Simulation summary

Si(100)-2×1 with the dangling bond of every dimer atom saturated by one Cl, etch step (*Si)2(*SiCl)Si• + SF6(g) → (*Si)2(*SiCl)SiF + SF5(g) (the dangling bond taking F from SF6), 1.18 nm² cell
functional: r2SCAN+rVV10
remark: its k-points omit Γ, so the gap may be too wide
lowest unoccupied level of the slab (after the step, with any gaseous product gone, relative to vacuum): -4.77 eV